{"formula": "intermediate of the gas-phase protolysis Si(CH3)3(N(CH3)2) + HI → SiI(CH3)3 + HN(CH3)2", "case": "singlet, whose only reacting bonds are the old Si-N and the new H-N", "xc": "PW6B95-D3(BJ)//ωB97X-D3(BJ)", "remark": "not checked against measurements", "enthalpy at 298 K relative to the separated reactants [kJ/mol]": -65.4}
{"formula": "BH3 on clean Ir(111)", "case": "coverage 0.98 per nm², reacted: split into BH (on Ir) and 2 × H (on Ir), 2 B-H bonds opened", "xc": "vdW-DF2", "remark": "the same calculation in r2SCAN+rVV10 missed its lab check; counts from the monomer, though the vapour can be largely dimers; other products may be lower", "reactive adsorption energy from the gas (negative if exothermic) [eV]": -1.88}
{"formula": "amorphous SiO2 with 4.1 OH per nm²", "case": "(2,4-dimethylpentadienyl)(ethylcyclopentadienyl)ruthenium adsorbed on a full inhibitor layer of (dimethylamino)trimethylsilane (bound by SiMe3(NMe2) + H* → SiC3H9* + C2H7N; 2.8 per nm²), less one molecule per cell,, 1.45 nm² cell, gas at 10 Pa", "xc": "transition-state theory on rev-vdW-DF2//r2SCAN+rVV10", "remark": "not checked against measurements; one patch of a glass that a learned potential made; the slab has a lower form; with estimated vibrations", "log10 of the equilibrium fractional coverage by the intact molecule, ignoring reactions (250 °C)": -9.1}
{"formula": "the first transition state in the aqueous oxidation of the Si-Si bond of SiHF2-SiH3 (a cluster model of silicon) by peracetic acid", "case": "3 further explicit waters, etchant at 1 mol/L, multistep oxidation; at this point: Si-O forms and H transfer", "xc": "B3LYP-D4/C-PCM", "Si-Si distance (bond to the leaving group) [Å]": 2.348, "magnitude of the imaginary frequency [cm-1]": 367, "Si-O distance (forming bond) [Å]": 2.068, "angle between the forming bond and the bond to the leaving group [degrees]": 90}
{"formula": "freestanding anatase (I41/amd) TiO2 (100) slab with 3 cation layers", "case": "bare", "xc": "r2SCAN+rVV10", "remark": "not checked against measurements; it may have no barrier to the lower form; only metastable; the k-mesh can miss a band edge", "ionisation energy (mean of both faces) [eV]": 7.26, "electron affinity (mean of both faces) [eV]": 4.54, "theoretical band gap (counting any surface states) [eV]": 2.71}
{"formula": "HfCl4 precursor or reactant on a fluorinated monoclinic ZrO2(-111) surface with 18.0 fluorine atoms per nm²", "case": "coverage 0.75 per nm², intact", "xc": "r2SCAN+rVV10", "remark": "the surface is metastable, as it has a lower form; a bond of the surface opens", "deformation energy of the surface [eV]": 1.34, "deformation energy of the adsorbate [eV]": 1.83, "interaction energy of the deformed adsorbate and surface [eV]": -4.03, "nonlocal dispersion term of the adsorption energy [eV]": -0.50, "zero-point energy change on adsorption [eV]": 0.03, "highest harmonic wavenumber of the adsorbate [cm-1]": 405}
{"formula": "Hacac adsorbed on Al/Rh-terminated RhAl(110)", "case": "Hacac: acetylacetone (enol)", "xc": "detailed balance with unit sticking on r2SCAN+rVV10//rev-vdW-DF2", "remark": "the same calculation in rev-vdW-DF2 missed its lab check on binding energies", "log10 of the desorption rate constant in s⁻¹ (200 °C)": 5.2, "log10 of the desorption rate constant in s⁻¹ (300 °C)": 7.8, "log10 of the desorption rate constant in s⁻¹ (400 °C)": 9.5}
{"formula": "amorphous ternary oxide containing gallium and zinc in a mole ratio of 1 to 2", "case": "hydroxyl's O at interstitial H (charge +1)", "xc": "r2SCAN", "remark": "such values missed their lab check; a learned potential made the glass; most sites include a lasting rearrangement of the glass", "size of the quadrupole coupling C_Q of ¹⁷O (mean over 8 sites) [MHz]": 5.84, "size of the quadrupole coupling C_Q of ¹⁷O (lowest of 8 sites) [MHz]": 4.58, "size of the quadrupole coupling C_Q of ¹⁷O (highest of 8 sites) [MHz]": 6.63, "scatter (1σ) of the size of the quadrupole coupling C_Q of ¹⁷O (over 8 sites) [MHz]": 0.74}